First-principles data

V<sub>2</sub>Nb<sub>2</sub>Ti<sub>3</sub> [No. 12] / r²SCAN / cell volume per atom: 16.3 A^3/atom